hydroxylated (-111) face of monoclinic-phase HfO$_{2}$ with singly coordinated OH at 2.3 nm⁻² and bridging OH at 2.3 nm⁻², band of the O-H stretch of hydrogen-bonded OH bonded to two Hf (the higher in wavenumber of 2 such; one mode per cell) at the reacting site after the step O-H* + Hf(OMe)4 → O-Hf(OMe)3* + MeOH, cell covering 1.3 square nanometres / rev-vdW-DF2 (remark: the product may have lower forms) / mean length of the stretching bonds 0.991 Å
Al(110) slab, initially bare, with N surface coverage of 2.2 atoms per square nanometre, removal of one surface atom as Al(g), simulation cell with a 0.90 nm² cross-section parallel to the surface / RPBE//r2SCAN+rVV10 (remark: not checked against measurements; a rebuilt layer, which a real surface needn't reach; an upper bound) / removal energy (at the easiest site found, with any ligands taken from the surface) 3.32 eV
adsorbate-free Mo(110), surface Mo atom (bonded to 10 Mo, and to Cl and Ta of the adsorbate; 0.1 Å above the adsorbate-free surface's top heavy atom; one of 2 alike) beside the adsorbed product of the step TaCl5 → TaCl4* + Cl*, coverage = 0.89/nm2 / RPBE ΔSCF on r2SCAN+rVV10 geometries (remark: its lab check passed, but had no case like this; the product may have lower forms) / core-level Mo 3d5/2 binding energy (from the Fermi level, calibrated to one measured line) 227.84 eV / core-level Mo 3d5/2 binding-energy shift (relative to the substrate's own line) -0.05 eV
gaseous Hf(vinyl)4, name: tetravinylhafnium / ωB97M-V without VV10//ωB97X-D3(BJ) / dipole moment 0.00 D